Calculated properties

At the MACE-MPA-0 (machine-learned potential) level, Fe7Co in Im-3m (-2% uniaxial strain along [110]) shows a cell volume per atom of 12 Å3/atom.
According to PET-MAD-S 1.6 (machine-learned potential), rhombohedral AlSc₃O₆ in R3, #146 (ε_[0001] = +3%, uniaxial) has a cell volume per atom of 11 Å3/atom.